DFT results

Pd5AuIn6 [P2/m], (001) surface, 7.0 Å film
functional: GGA-PBEsol
surface energy per unit area: 0.90 J/m^2

rhombohedral Y3C [R-3m], (11-20) slab, 3.5-Å-thick slab
functional: HSE
calculated electronic band gap: 0.00 eV

cubic InAl3Pt4Ta4 [P-43m]
functional: r2SCAN+SOC
formation energy: -0.72 eV/atom

Ti3VC3 [Cmcm], neutral C vacancy (site 1 of 2), 28-atom cell
functional: r²SCAN
remark: doubtful: the average over energy may be far from the value at the Fermi level itself, and can even change the other way
electronic density of states near the Fermi level (within about 0.4 eV): 0.459 states/eV per atom